First-principles data

MgF2(110) surface, reaction Mg* + 2 F* + 2 C2H6(g) → Mg vacancy + Mg(C2H5)2(g) + 2 HF(g) at a top Mg atom (originally bonded to 5 F), 1.58 nm² cell
functional: HSE06-D3(BJ)//r²SCAN+rVV10
remark: r2SCAN+rVV10 missed its lab check on which materials etch
overall reaction energy per removed atom: 10.30 eV

bulk CaO in Fm-3m, etch reaction CaO(s) + 2 HCl(g) + CO(g) → CaCl2(CO)(g) + H2O(g)
functional: RPBE//r²SCAN+rVV10
remark: only r2SCAN+rVV10 has a lab check's verdict
overall reaction energy per removed atom: -0.20 eV

fluorinated monoclinic ZrO2(-111), with 18.0 F per nm², reaction Zr* + 4 F* + 3 HI(g) → Zr vacancy + ZrFI3(g) + 3 HF(g) at a top Zr atom (originally bonded to 6 F; already out on the surface, 6.4 Å from its lattice site), in a rebuilt form of the surface, 1.33 nm² cell
functional: rev-vdW-DF2//r²SCAN+rVV10
remark: r2SCAN+rVV10 missed its lab check on which materials etch; the surface has many rebuilt forms, and lower ones may exist; the surface is metastable, as it has a lower form
overall reaction energy per removed atom: 3.05 eV

(11-20) face of alpha-AlF3, reaction Al* + 3 F* + 3 HNMe2(g) → Al vacancy + Al(NMe2)3(g) + 3 HF(g) at a top Al atom (originally bonded to 5 F), 1.39 nm² cell
functional: r²SCAN+rVV10
remark: this method missed its lab check on which materials etch
overall reaction energy per removed atom: 7.46 eV

bulk solid phase of YF3 in Pnma, etch reaction YF3(s) + 2 CO(g) → YF3(CO)2(g)
functional: r²SCAN+rVV10
overall reaction energy per removed atom: 3.80 eV

ZnF2 (110) with one ZnF2 unit added, reaction Zn* + 2 F* + CH3OH(g) → ZnF(OCH3)(g) + HF(g) at the added Zn atom (originally bonded to 5 F), 1.65 nm² cell
functional: rev-vdW-DF2//r²SCAN+rVV10
remark: r2SCAN+rVV10 missed its lab check on which materials etch
overall reaction energy per removed atom: 2.11 eV

ZrF4 in amorphous form, reaction Zr* + 4 F* + 3 CH3OH(g) → Zr vacancy + ZrF(OCH3)3(g) + 3 HF(g) at a top Zr atom (originally bonded to 6 F), 1.39 nm² cell
functional: ωB97M-V//r²SCAN+rVV10
remark: r2SCAN+rVV10 missed its lab check on which materials etch; one site of one small amorphous model
overall reaction energy per removed atom: 4.26 eV

bulk solid phase of PdCl2 in Pnnm, etch reaction PdCl2(s) + 2 H2O(g) → Pd(OH)2(g) + 2 HCl(g)
functional: HSE06-D3(BJ)//r²SCAN+rVV10
remark: only r2SCAN+rVV10 has a lab check's verdict
overall reaction energy per removed atom: 4.85 eV

bulk solid phase of FeCl2 in C2/m, etch reaction FeCl2(s) + NH3(g) → FeCl2(NH3)(g)
functional: HSE06-D3(BJ)//r²SCAN+rVV10
remark: only r2SCAN+rVV10 has a lab check's verdict
overall reaction energy per removed atom: 1.04 eV

amorphous HfOF2, reaction Hf* + 4 F* + 4 HCOOH(g) → Hf vacancy + Hf(HCOO)4(g) + 4 HF(g) at a top Hf atom (originally bonded to 6 F), 1.39 nm² cell
functional: r²SCAN+rVV10
remark: this method missed its lab check on which materials etch; one site of one small amorphous model
overall reaction energy per removed atom: 3.54 eV

fluorinated α-Al2O3(0001) with 10.2×10¹⁴ F/cm², reaction Al* + 3 F* + 3 Hacnac(g) → Al vacancy + Al(acnac)3(g) + 3 HF(g) (acnac = 4-iminopent-2-en-2-olate) at a top Al atom (originally bonded to 3 F and 3 O), in a rebuilt form of the surface, 1.37 nm² cell
functional: RPBE//r²SCAN+rVV10
remark: r2SCAN+rVV10 missed its lab check on which materials etch; the surface has many rebuilt forms, and lower ones may exist
overall reaction energy per removed atom: 3.34 eV

CuCl2(001) surface, reaction Cu* + 2 Cl* + 2 H(Me2amd)(g) → Cu vacancy + Cu(Me2amd)2(g) + 2 HCl(g) (Me2amd = N,N'-dimethylacetamidinate) at a top Cu atom (originally bonded to 4 Cl), 1.67 nm² cell
functional: RPBE//r²SCAN+rVV10
remark: r2SCAN+rVV10 missed its lab check on which materials etch; a lower magnetic state may exist; its electronic state is in doubt
overall reaction energy per removed atom: 2.32 eV

InF3(01-12), reaction In* + 3 F* + 2 Hdmae(g) → In vacancy + InF(dmae)2(g) + 2 HF(g) (dmae = 2-dimethylaminoethoxide) at a top In atom (originally bonded to 6 F), 1.17 nm² cell
functional: r²SCAN+rVV10
remark: this method missed its lab check on which materials etch
overall reaction energy per removed atom: 3.69 eV

bulk W in Im-3m, etch reaction W(s) + 4 CO(g) → W(CO)4(g)
functional: r²SCAN+rVV10
remark: not checked against measurements
overall reaction energy per removed atom: -0.81 eV

MgCl2(10-14) surface, reaction Mg* + 2 Cl* + 2 CH3SH(g) → Mg vacancy + Mg(SCH3)2(g) + 2 HCl(g) at a top Mg atom (originally bonded to 5 Cl), 1.56 nm² cell
functional: r²SCAN+rVV10
remark: this method missed its lab check on which materials etch
overall reaction energy per removed atom: 5.22 eV

LiF(100), reaction Li* + F* + Hacnac(g) → Li vacancy + Li(acnac)(g) + HF(g) (acnac = 4-iminopent-2-en-2-olate) at a top Li atom (originally bonded to 5 F), 1.18 nm² cell
functional: ωB97M-V//r²SCAN+rVV10
remark: r2SCAN+rVV10 missed its lab check on which materials etch
overall reaction energy per removed atom: 3.75 eV